| Formula | Symmetry | System | Functional | Remark | Result |
|---|---|---|---|---|---|
| CH₃CH₂I(a) → CH₃CHI(a) + H(a) on the Rh(111) facet | - | - | RPBE//rev-vdW-DF2 | only an estimate, as no saddle converged; further bonds break past the saddle; the top lies below the separated reactants or products | activation barrier from the adsorbed reactant 0.66 eV; energy of the transition state relative to the gas-phase reactant 0.34 eV |
| monoclinic InAl₇N₈ | Cm | As replacing In (AsIn), alloy with an ordered atomic arrangement | HSE06 | the host's gap may be too narrow | transition level above valence band (+2/0) 3.24 eV; transition level below conduction band (+2/0) 1.31 eV |